substrate-free ZrO2 film 6 cation layers thick, cut parallel to the (101) plane of the tetragonal P42/nmc crystal, indexed on a 3.6 × 3.6 × 5.2 Å cell, bare, doped with 1 Y for Zr and 1 interstitial H per 45 Å² cell, dopants in the middle layers
functional: PBEsol on r2SCAN+rVV10 geometries
remark: not checked against measurements; the doped film is only metastable
Y incorporation energy (sources: bixbyite Y2O3 and H2O, sink: monoclinic ZrO2): 0.148 eV per Y
magnitude of the doping-induced change in the vacuum-level step: 0.30 eV

free-standing (111) slab of monoclinic (P21/c) Hf0.5Zr0.5O2 with 6 cation layers, Hf and Zr planes in alternation, bare slab, 2 Y substituted for Hf and 1 O vacancy per 49 Å² cell, dopants at mid-thickness
functional: one-shot HSE06 on r2SCAN+rVV10 orbitals and geometries
remark: not checked against measurements
solution energy relative to bixbyite Y2O3 and monoclinic HfO2: 0.659 eV per Y